Relaxed structures from a DFT study of interstitial O near the interface of amorphous HfO2 on monolayer WS2

They can include metastable forms and reference structures, such as a clean host or a free molecule. Learned potentials proposed many of the starting structures, and made any amorphous part.

A periodic cell (H8Hf46O97S32W16), relaxed in r2SCAN+rVV10:
199
Lattice="12.6808 0 0 0 10.9819 0 0 0 19.6542" pbc="T T T"
S 7.666 6.98 1.445
S 10.834 6.965 1.44
S 12.424 9.77 1.444
S 1.337 1.507 1.543
S 7.619 1.505 1.532
S 10.833 1.515 1.526
S 9.238 4.2 1.522
S 12.441 4.205 1.523
S 1.31 6.977 1.456
S 4.468 7.011 1.503
S 2.914 9.753 1.484
S 6.06 9.753 1.507
S 9.252 9.789 1.467
S 2.925 4.226 1.582
S 6.04 4.231 1.551
S 4.477 1.552 1.736
W 6.092 6.114 3.043
W 9.248 6.072 3.022
W 12.412 6.07 3.034
W 1.305 8.806 3.01
W 7.67 8.807 3.01
W 10.846 8.815 2.988
W 2.846 0.516 3.141
W 6.103 0.51 3.143
W 9.231 0.603 3.068
W 12.414 0.58 3.073
W 1.328 3.323 3.139
W 7.643 3.337 3.108
W 10.836 3.33 3.095
W 2.88 6.106 3.065
W 4.486 8.824 3.066
W 4.498 3.445 3.237
S 9.266 9.7 4.547
S 10.81 1.481 4.647
S 9.251 4.273 4.639
S 1.285 7.009 4.605
S 4.495 7.007 4.62
S 7.694 7.011 4.588
S 10.819 6.999 4.565
S 2.841 9.633 4.643
S 12.408 9.697 4.572
S 1.283 1.473 4.679
S 7.653 1.502 4.677
S 12.402 4.277 4.654
S 2.846 4.376 4.692
S 6.154 4.398 4.665
S 6.135 9.631 4.65
S 4.464 0.933 4.915
O 4.542 2.483 5.107
H 9.017 10.073 6.709
H 11.243 7.398 7.013
O 2.477 1.986 7.249
H 9.016 3.382 7.189
O 11.885 10.621 7.291
O 12.057 2.543 7.355
H 6.297 5.398 7.449
O 12.127 7.472 7.395
O 9.139 10.755 7.379
Hf 10.717 1.165 7.579
O 1.583 4.723 7.636
O 6.72 6.269 7.559
O 3.638 6.583 7.634
O 5.334 3.855 7.825
O 8.94 2.777 7.947
O 4.305 9.743 7.851
O 1.902 9.73 7.989
Hf 3.094 0.473 8.343
O 5.166 1.054 8.28
Hf 3.592 4.693 8.284
Hf 1.039 2.812 8.368
O 11.008 4.941 8.376
Hf 12.646 9.248 8.436
O 7.559 8.932 8.502
Hf 0.099 5.779 8.595
Hf 6.583 2.556 8.682
Hf 3.253 8.169 8.666
Hf 5.974 10.166 8.876
O 1.295 7.466 9.089
O 7.494 0.638 9.278
O 1.026 1.07 9.325
Hf 7.197 6.996 9.284
O 10.696 8.807 9.437
Hf 9.09 10.019 9.435
O 10.462 0.683 9.473
O 9.11 6.393 9.45
O 2.98 3.157 9.595
O 7.467 4.374 9.587
Hf 9.598 4.361 9.644
O 5.291 8.033 9.603
O 0.601 4.219 9.941
O 3.685 5.526 10.165
O 3.16 0.14 10.347
O 0.44 9.656 10.389
O 5.941 2.504 10.547
O 12.176 6.505 10.472
O 11.118 3.153 10.61
O 3.055 8.247 10.801
O 5.784 10.53 10.809
O 8.432 8.499 10.877
O 8.551 2.619 11.039
Hf 10.204 7.313 10.971
O 6.499 6.188 11.125
Hf 1.158 0.482 11.22
Hf 0.877 7.887 11.209
Hf 4.613 6.916 11.337
O 8.87 10.89 11.345
Hf 10.304 1.532 11.355
O 10.245 5.299 11.415
Hf 7.096 1.031 11.455
Hf 2.916 3.964 11.451
Hf 6.836 4.128 11.582
Hf 12.189 4.638 11.667
Hf 4.029 10.139 11.883
O 1.507 5.416 11.989
O 1.781 2.27 12.113
O 12.037 0.722 12.237
O 11.631 8.224 12.161
O 4.866 4.245 12.288
O 5.241 8.559 12.512
O 2.069 10.205 12.522
Hf 8.254 9.26 12.791
O 9.274 7.357 13.019
O 4.532 0.584 13.08
O 6.845 2.407 13.068
O 8.191 4.646 13.063
O 1.504 7.853 13.07
O 3.754 6.524 13.183
O 7.134 10.845 13.214
O 9.801 1.662 13.335
O 12.301 3.544 13.398
O 9.949 9.794 13.557
O 2.78 3.993 13.699
O 12.189 6.116 13.677
Hf 1.79 6.041 14.022
Hf 11.057 7.906 14.093
Hf 11.175 0.326 14.178
Hf 1.328 2.563 14.168
O 6.022 5.923 14.222
Hf 8.532 2.988 14.314
Hf 8.057 6.254 14.423
Hf 5.035 7.724 14.366
O 7.192 8.286 14.427
Hf 1.609 9.419 14.416
Hf 5.894 0.859 14.478
Hf 4.637 4.439 14.466
O 12.25 9.55 14.593
O 1.715 0.513 14.698
O 3.564 9.071 14.869
O 4.789 2.478 15.16
Hf 11.565 4.748 15.2
O 9.996 6.139 15.164
O 12.442 1.732 15.382
O 0.942 4.531 15.352
O 1.383 7.5 15.414
O 10.184 3.241 15.495
O 7.813 4.499 15.543
O 3.435 5.78 15.51
O 7.522 1.761 15.57
O 5.715 10.266 15.7
O 10.179 0.509 15.851
O 9.913 8.684 15.917
O 2.271 2.568 16.138
O 11.989 6.532 16.426
O 5.252 7.764 16.395
O 7.855 6.899 16.508
O 5.292 4.473 16.634
Hf 7.094 8.863 16.618
Hf 1.286 0.694 16.748
O 1.649 9.643 16.678
Hf 3.905 9.481 16.879
Hf 11.222 2.065 17.072
Hf 4.239 2.438 17.129
Hf 10.172 7.082 17.138
O 11.829 4.067 17.192
O 8.079 10.497 17.211
O 3.349 0.504 17.328
Hf 1.232 3.959 17.322
Hf 0.832 7.703 17.278
O 12.072 0.098 17.445
Hf 7.2 5.043 17.359
Hf 10.258 10.154 17.399
Hf 7.746 1.531 17.538
Hf 3.81 5.96 17.478
O 3.074 7.886 17.837
O 1.629 5.897 17.883
O 5.802 1.543 17.956
O 0.55 2.19 18.044
O 11.607 8.434 17.968
O 3.253 3.971 18.088
O 9.746 1.254 18.232
O 7.827 3.413 18.181
O 5.663 9.394 18.175
O 9.174 5.631 18.259
O 8.954 8.473 18.292
O 5.675 6.073 18.549
H 5.859 10.261 18.563
H 9.549 4.837 18.658
H 5.835 6.899 19.021
H 8.816 8.269 19.222

A periodic cell (H8Hf46O97S32W16, charge +1, net moment 1 μB), relaxed in r2SCAN+rVV10:
199
Lattice="12.6808 0 0 0 10.9819 0 0 0 19.6542" pbc="T T T"
S 4.305 1.527 1.537
S 5.899 4.263 1.533
S 1.16 6.999 1.535
S 4.316 7.014 1.543
S 7.499 7.006 1.531
S 10.67 6.996 1.531
S 2.746 9.765 1.539
S 5.905 9.755 1.548
S 9.081 9.778 1.54
S 12.256 9.765 1.523
S 1.15 1.516 1.558
S 7.495 1.524 1.583
S 10.674 1.529 1.584
S 12.255 4.246 1.565
S 2.73 4.252 1.565
S 9.102 4.254 1.559
W 2.735 0.61 3.118
W 5.87 0.592 3.106
W 9.095 0.59 3.131
W 12.257 0.593 3.121
W 1.155 3.335 3.137
W 4.328 3.346 3.111
W 7.488 3.39 3.107
W 10.672 3.356 3.145
W 2.745 6.093 3.108
W 5.906 6.096 3.092
W 9.081 6.092 3.098
W 12.256 6.091 3.104
W 1.16 8.831 3.087
W 4.327 8.839 3.105
W 7.494 8.841 3.09
W 10.67 8.836 3.079
S 7.453 1.539 4.596
S 10.66 7.012 4.644
S 9.08 9.718 4.649
S 12.257 9.722 4.634
S 1.151 1.499 4.684
S 4.318 1.52 4.682
S 10.663 1.507 4.7
S 2.757 4.264 4.678
S 5.904 4.285 4.669
S 9.073 4.282 4.69
S 12.26 4.281 4.691
S 1.166 7.008 4.659
S 4.335 7.011 4.661
S 7.493 7.017 4.651
S 2.738 9.746 4.662
S 5.915 9.747 4.674
O 7.403 1.567 6.103
H 8.449 0.126 7.034
H 11.218 7.369 7.135
O 2.522 1.943 7.193
H 9.223 3.313 7.22
O 12.159 2.56 7.295
O 11.985 10.602 7.286
O 9.301 10.768 7.337
H 6.355 5.362 7.448
O 12.149 7.442 7.382
O 6.75 6.248 7.543
O 1.654 4.716 7.607
O 3.689 6.585 7.593
Hf 10.858 1.161 7.652
O 5.36 3.822 7.746
O 4.345 9.718 7.81
O 9.164 2.748 8.007
O 1.949 9.695 7.978
Hf 3.13 0.441 8.323
O 5.177 1.021 8.28
Hf 1.123 2.804 8.344
Hf 3.653 4.702 8.266
O 11.067 4.934 8.361
Hf 0.014 9.208 8.439
O 7.604 8.937 8.462
Hf 6.619 2.509 8.587
Hf 0.156 5.757 8.584
Hf 3.302 8.151 8.657
Hf 6.003 10.139 8.863
O 1.346 7.443 9.072
O 7.55 0.608 9.197
O 1.072 1.063 9.303
Hf 7.252 7.008 9.252
O 9.146 6.358 9.436
O 10.742 8.762 9.405
Hf 9.157 9.997 9.4
O 10.604 0.601 9.521
O 7.523 4.303 9.515
O 3.044 3.144 9.552
Hf 9.65 4.326 9.62
O 5.338 8.034 9.586
O 0.676 4.203 9.927
O 3.721 5.529 10.134
O 3.197 0.108 10.325
O 0.49 9.63 10.383
O 6.003 2.475 10.48
O 12.223 6.482 10.454
O 11.185 3.121 10.584
O 3.106 8.221 10.797
O 8.479 8.48 10.841
O 5.834 10.526 10.79
O 8.617 2.602 11.03
Hf 10.247 7.279 10.954
O 6.549 6.158 11.061
Hf 1.2 0.461 11.205
Hf 0.928 7.854 11.203
Hf 4.668 6.889 11.329
O 8.913 10.873 11.305
Hf 7.151 1.024 11.416
Hf 10.362 1.512 11.356
Hf 2.946 3.953 11.417
O 10.298 5.269 11.405
Hf 6.88 4.101 11.521
Hf 12.239 4.615 11.648
Hf 4.076 10.118 11.862
O 1.555 5.42 11.968
O 1.825 2.26 12.083
O 11.675 8.202 12.14
O 12.096 0.71 12.249
O 4.909 4.253 12.238
O 5.303 8.541 12.484
O 2.118 10.197 12.509
Hf 8.301 9.25 12.758
O 6.883 2.394 13.025
O 8.212 4.64 13.034
O 9.317 7.343 12.993
O 4.563 0.563 13.067
O 1.551 7.844 13.062
O 3.808 6.517 13.181
O 7.18 10.836 13.179
O 9.846 1.641 13.33
O 12.35 3.532 13.381
O 9.992 9.782 13.54
O 2.828 3.981 13.665
O 12.241 6.107 13.667
Hf 1.838 6.028 14.009
Hf 1.378 2.55 14.147
Hf 11.103 7.894 14.07
Hf 11.221 0.309 14.176
O 6.069 5.922 14.212
Hf 8.578 2.986 14.28
Hf 5.093 7.728 14.348
Hf 5.939 0.851 14.44
Hf 4.684 4.436 14.434
Hf 8.105 6.243 14.4
O 7.248 8.281 14.408
Hf 1.659 9.41 14.403
O 12.297 9.533 14.583
O 1.765 0.504 14.686
O 3.617 9.065 14.852
O 4.849 2.481 15.136
O 10.046 6.139 15.147
Hf 11.613 4.74 15.184
O 0.99 4.515 15.331
O 12.494 1.722 15.372
O 1.445 7.487 15.404
O 7.572 1.754 15.531
O 10.228 3.235 15.475
O 7.869 4.495 15.53
O 3.473 5.743 15.504
O 5.775 10.258 15.675
O 10.225 0.506 15.852
O 9.964 8.686 15.917
O 2.331 2.56 16.119
O 12.041 6.521 16.416
O 5.304 7.758 16.381
O 7.908 6.903 16.504
O 5.348 4.469 16.631
Hf 7.146 8.867 16.59
Hf 1.344 0.687 16.734
O 1.704 9.636 16.666
Hf 3.956 9.471 16.862
Hf 11.277 2.059 17.057
Hf 4.299 2.431 17.105
Hf 10.225 7.076 17.124
O 11.883 4.057 17.177
O 8.133 10.488 17.221
O 3.408 0.497 17.316
Hf 1.29 3.951 17.3
Hf 7.247 5.044 17.342
Hf 0.888 7.69 17.264
O 12.128 0.094 17.443
Hf 10.318 10.143 17.394
Hf 7.81 1.532 17.495
Hf 3.862 5.946 17.464
O 3.131 7.877 17.831
O 5.868 1.533 17.934
O 1.684 5.884 17.886
O 0.613 2.187 18.036
O 11.675 8.42 17.966
O 3.312 3.955 18.087
O 9.799 1.259 18.232
O 7.87 3.412 18.173
O 5.72 9.398 18.162
O 9.229 5.63 18.266
O 9.044 8.47 18.317
H 5.92 10.281 18.511
H 9.608 4.809 18.6
O 5.718 6.091 18.559
H 5.879 6.969 18.929
H 8.938 8.231 19.242

A periodic cell (H8Hf46O97S32W16), relaxed in r2SCAN+rVV10:
199
Lattice="12.6808 0 0 0 10.9819 0 0 0 19.6542" pbc="T T T"
S 1.15 1.521 1.547
S 4.308 1.53 1.527
S 2.73 4.255 1.549
S 5.903 4.26 1.525
S 1.16 7.006 1.512
S 4.316 7.018 1.527
S 7.502 7.006 1.519
S 10.672 6.997 1.516
S 2.749 9.773 1.519
S 5.908 9.762 1.536
S 9.082 9.783 1.53
S 12.257 9.774 1.508
S 7.497 1.525 1.571
S 10.675 1.534 1.579
S 12.255 4.249 1.551
S 9.106 4.252 1.554
W 2.736 0.613 3.105
W 5.875 0.597 3.101
W 9.094 0.594 3.129
W 12.26 0.597 3.114
W 1.156 3.343 3.126
W 4.327 3.35 3.102
W 7.492 3.386 3.106
W 10.678 3.359 3.142
W 2.745 6.098 3.091
W 5.907 6.098 3.08
W 9.085 6.094 3.09
W 12.263 6.096 3.09
W 1.163 8.839 3.069
W 4.328 8.845 3.09
W 7.495 8.84 3.08
W 10.673 8.837 3.065
S 7.453 1.538 4.596
S 1.171 7.017 4.649
S 4.333 7.017 4.648
S 7.493 7.017 4.643
S 10.666 7.015 4.635
S 9.083 9.713 4.64
S 12.262 9.72 4.627
S 1.152 1.504 4.677
S 4.315 1.524 4.677
S 10.668 1.508 4.7
S 2.757 4.274 4.672
S 5.901 4.29 4.662
S 9.078 4.285 4.687
S 12.268 4.292 4.688
S 2.737 9.75 4.653
S 5.914 9.745 4.667
O 7.404 1.562 6.109
H 8.448 0.072 6.998
H 11.269 7.366 7.057
O 2.529 1.945 7.218
H 9.191 3.307 7.211
O 12.152 2.559 7.326
O 11.991 10.607 7.312
O 9.296 10.747 7.343
H 6.348 5.359 7.44
O 12.172 7.437 7.393
Hf 10.846 1.158 7.626
O 1.655 4.707 7.623
O 6.739 6.243 7.557
O 3.692 6.574 7.609
O 5.363 3.812 7.755
O 4.347 9.708 7.821
O 9.144 2.753 8.008
O 1.952 9.687 7.995
Hf 3.134 0.434 8.327
O 5.183 1.013 8.284
Hf 3.653 4.691 8.266
Hf 1.124 2.795 8.354
O 11.073 4.927 8.373
Hf 0.017 9.204 8.444
O 7.604 8.928 8.469
Hf 6.628 2.501 8.575
Hf 0.16 5.752 8.587
Hf 3.306 8.141 8.666
Hf 6.005 10.133 8.866
O 1.353 7.431 9.089
O 7.552 0.599 9.204
O 1.083 1.055 9.316
Hf 7.251 6.999 9.256
O 9.148 6.354 9.437
O 10.746 8.764 9.416
Hf 9.158 9.996 9.396
O 10.586 0.614 9.507
O 7.523 4.305 9.521
O 3.052 3.142 9.567
Hf 9.65 4.322 9.621
O 5.34 8.026 9.597
O 0.69 4.199 9.948
O 3.718 5.528 10.138
O 3.205 0.102 10.332
O 0.494 9.622 10.392
O 6.011 2.469 10.476
O 12.221 6.477 10.457
O 11.187 3.123 10.59
O 3.11 8.216 10.809
O 8.479 8.475 10.845
O 5.838 10.517 10.795
O 8.621 2.598 11.028
Hf 10.247 7.278 10.953
O 6.553 6.154 11.07
Hf 1.207 0.454 11.211
Hf 0.931 7.844 11.208
Hf 10.364 1.508 11.347
Hf 4.67 6.878 11.335
O 8.916 10.867 11.306
Hf 7.154 1.019 11.412
Hf 2.936 3.957 11.415
O 10.296 5.267 11.409
Hf 6.878 4.094 11.518
Hf 12.236 4.616 11.652
Hf 4.079 10.107 11.864
O 1.55 5.432 11.976
O 1.826 2.255 12.091
O 11.676 8.194 12.144
O 12.097 0.705 12.243
O 4.905 4.252 12.236
O 5.309 8.533 12.488
O 2.124 10.191 12.518
Hf 8.299 9.246 12.758
O 6.883 2.388 13.022
O 8.213 4.634 13.03
O 9.317 7.339 12.995
O 4.564 0.552 13.072
O 1.551 7.842 13.07
O 3.807 6.514 13.186
O 7.182 10.834 13.179
O 9.848 1.637 13.324
O 12.351 3.532 13.384
O 9.992 9.778 13.535
O 2.824 3.983 13.667
O 12.241 6.106 13.677
Hf 1.835 6.028 14.017
Hf 1.377 2.548 14.149
Hf 11.099 7.891 14.072
Hf 11.221 0.306 14.17
O 6.069 5.919 14.209
Hf 8.578 2.979 14.275
Hf 5.94 0.844 14.442
Hf 4.682 4.435 14.434
Hf 8.105 6.237 14.399
Hf 5.095 7.725 14.352
O 7.25 8.274 14.409
Hf 1.657 9.406 14.409
O 12.295 9.531 14.58
O 1.764 0.499 14.687
O 3.613 9.054 14.857
O 4.845 2.475 15.128
O 10.047 6.135 15.148
Hf 11.611 4.736 15.191
O 0.99 4.513 15.336
O 12.492 1.718 15.366
O 1.431 7.484 15.412
O 7.573 1.749 15.528
O 10.227 3.23 15.471
O 7.868 4.488 15.522
O 3.472 5.745 15.505
O 5.772 10.246 15.668
O 10.226 0.498 15.842
O 9.965 8.677 15.91
O 2.328 2.556 16.117
O 12.038 6.505 16.435
O 5.304 7.75 16.383
O 7.908 6.892 16.497
O 5.347 4.463 16.617
Hf 7.146 8.855 16.597
Hf 1.343 0.683 16.733
O 1.701 9.631 16.669
Hf 3.957 9.466 16.865
Hf 11.274 2.05 17.054
Hf 4.298 2.428 17.099
Hf 10.222 7.073 17.128
O 11.881 4.045 17.177
O 8.132 10.483 17.201
O 3.407 0.492 17.306
Hf 1.289 3.945 17.305
Hf 7.25 5.034 17.34
Hf 0.884 7.685 17.274
O 12.126 0.088 17.432
Hf 10.315 10.14 17.39
Hf 7.807 1.522 17.494
Hf 3.862 5.943 17.467
O 3.126 7.872 17.824
O 5.864 1.528 17.918
O 1.685 5.879 17.883
O 0.611 2.178 18.029
O 11.665 8.422 17.958
O 3.312 3.951 18.075
O 9.797 1.245 18.219
O 7.876 3.401 18.159
O 5.718 9.393 18.155
O 9.223 5.622 18.253
O 9.028 8.468 18.303
O 5.721 6.062 18.546
H 5.915 10.263 18.534
H 9.599 4.822 18.638
H 5.886 6.89 19.015
H 8.914 8.262 19.235

A periodic cell (H8Hf46O97S32W16, charge -1, net moment 1 μB), relaxed in r2SCAN+rVV10:
199
Lattice="12.6808 0 0 0 10.9819 0 0 0 19.6542" pbc="T T T"
S 1.604 1.274 1.518
S 4.739 1.28 1.542
S 7.9 1.267 1.467
S 11.117 1.274 1.481
S 0.027 4.015 1.498
S 6.311 4.026 1.518
S 9.511 4.008 1.478
S 1.609 6.76 1.531
S 7.899 6.764 1.512
S 11.103 6.752 1.479
S 0.028 9.501 1.487
S 3.189 9.514 1.547
S 9.519 9.504 1.497
S 3.176 4.022 1.568
S 4.731 6.778 1.587
S 6.33 9.498 1.55
W 9.514 0.356 3.02
W 7.922 3.1 3.038
W 11.1 3.108 3.046
W 9.505 5.839 3.037
W 11.107 8.589 3.039
W 0.003 0.348 3.055
W 3.164 0.361 3.11
W 6.34 0.358 3.079
W 1.582 3.096 3.099
W 4.76 3.104 3.116
W 0.003 5.844 3.061
W 3.166 5.848 3.131
W 6.337 5.847 3.097
W 1.59 8.589 3.084
W 4.757 8.597 3.131
W 7.934 8.593 3.082
S 1.549 1.258 4.638
S 7.956 1.267 4.566
S 11.077 1.27 4.594
S 6.375 4.009 4.646
S 9.509 4.012 4.606
S 12.661 4.024 4.627
S 7.948 6.758 4.633
S 11.077 6.754 4.588
S 9.535 9.52 4.61
S 12.675 9.5 4.61
S 4.766 1.268 4.669
S 3.166 4.008 4.683
S 1.561 6.764 4.66
S 4.771 6.756 4.686
S 3.156 9.507 4.673
S 6.368 9.517 4.667
O 7.371 2.159 7.033
H 7.846 1.302 7.122
H 11.209 7.365 7.081
O 2.429 1.961 7.185
O 12.184 2.577 7.193
O 11.96 10.597 7.229
O 9.203 0.068 7.433
H 6.245 5.505 7.397
O 12.123 7.477 7.372
O 3.525 6.768 7.494
O 5.127 4.032 7.619
O 1.534 4.801 7.563
O 6.606 6.394 7.555
Hf 10.831 1.192 7.691
H 8.682 2.74 7.671
O 4.219 9.767 7.85
O 1.825 9.706 8.011
O 9.552 2.868 8.136
Hf 3.486 4.915 8.207
Hf 2.937 0.444 8.345
Hf 1.059 2.876 8.286
O 4.923 1.065 8.364
O 11.045 5.066 8.433
O 7.454 9.066 8.437
Hf 12.539 9.251 8.454
Hf 6.174 2.648 8.57
Hf 0.101 5.85 8.625
Hf 3.199 8.215 8.727
Hf 5.857 10.229 8.925
O 1.256 7.516 9.149
Hf 7.138 7.173 9.246
O 7.35 0.692 9.315
O 0.982 1.164 9.309
O 10.583 8.816 9.35
Hf 9.037 10.194 9.27
O 8.991 6.404 9.409
O 3.008 3.291 9.495
O 7.408 4.248 9.463
O 10.656 0.618 9.589
Hf 9.546 4.376 9.576
O 5.21 8.117 9.638
O 0.696 4.282 10.009
O 3.509 5.747 10.063
O 3.04 0.139 10.358
O 0.356 9.71 10.4
O 12.106 6.575 10.472
O 5.81 2.562 10.604
O 11.102 3.215 10.615
O 8.323 8.552 10.816
Hf 10.096 7.377 10.895
O 2.994 8.29 10.907
O 5.664 10.603 10.856
O 6.457 6.217 11.002
O 8.506 2.7 11.118
Hf 1.056 0.53 11.212
Hf 0.811 7.937 11.241
Hf 2.688 4.081 11.315
O 8.815 10.962 11.288
Hf 7.022 1.115 11.401
Hf 10.243 1.593 11.355
O 10.17 5.371 11.403
Hf 4.565 6.875 11.394
Hf 6.766 4.175 11.479
Hf 12.087 4.729 11.659
Hf 3.925 10.135 11.881
O 1.406 5.604 11.986
O 1.687 2.359 12.065
O 4.733 4.547 12.149
O 11.521 8.289 12.129
O 11.98 0.812 12.294
O 5.223 8.582 12.48
O 1.955 10.287 12.543
Hf 8.174 9.354 12.713
O 8.073 4.744 13.029
O 9.171 7.446 12.98
O 6.711 2.511 13.065
O 1.382 7.952 13.121
O 4.388 0.554 13.152
O 7.064 10.945 13.177
O 9.734 1.728 13.349
O 3.667 6.65 13.275
O 12.225 3.647 13.393
O 9.86 9.879 13.537
O 2.682 4.089 13.62
O 12.103 6.212 13.696
Hf 1.699 6.13 14.033
Hf 10.953 7.997 14.04
Hf 1.244 2.651 14.136
Hf 11.089 0.396 14.186
O 5.936 6.042 14.214
Hf 8.44 3.075 14.252
Hf 5.804 0.945 14.43
Hf 4.534 4.559 14.38
Hf 7.978 6.339 14.383
Hf 5 7.87 14.368
O 7.143 8.39 14.421
Hf 1.52 9.51 14.438
O 12.155 9.613 14.611
O 1.627 0.601 14.704
O 3.483 9.156 14.876
O 4.708 2.601 15.096
O 9.919 6.256 15.145
Hf 11.476 4.84 15.202
O 0.853 4.609 15.339
O 12.366 1.827 15.377
O 7.454 1.853 15.535
O 10.095 3.34 15.48
O 7.752 4.587 15.513
O 3.311 5.766 15.54
O 1.325 7.576 15.452
O 5.663 10.333 15.673
O 10.096 0.607 15.867
O 9.792 8.801 15.931
O 2.204 2.665 16.113
O 5.189 7.851 16.405
O 11.905 6.604 16.466
O 7.78 6.981 16.493
O 5.234 4.554 16.627
Hf 7.049 8.96 16.599
Hf 1.224 0.792 16.744
O 1.575 9.735 16.701
Hf 3.84 9.569 16.879
Hf 11.151 2.157 17.06
Hf 4.181 2.557 17.07
Hf 10.078 7.184 17.119
O 11.758 4.146 17.192
O 8.006 10.599 17.241
O 3.295 0.602 17.301
Hf 1.165 4.051 17.305
Hf 7.135 5.126 17.324
Hf 0.75 7.783 17.291
O 12.003 0.195 17.447
Hf 10.183 10.25 17.408
Hf 7.691 1.636 17.492
Hf 3.745 6.036 17.466
O 3.013 7.967 17.845
O 5.743 1.657 17.905
O 1.552 5.982 17.904
O 0.502 2.284 18.045
O 11.506 8.536 17.973
O 3.188 4.056 18.085
O 9.685 1.358 18.244
O 7.777 3.508 18.172
O 5.595 9.512 18.173
O 9.116 5.721 18.255
O 8.836 8.55 18.292
O 5.626 6.165 18.538
H 5.799 10.396 18.519
H 9.498 4.908 18.606
H 5.784 7.036 18.922
H 8.692 8.324 19.215
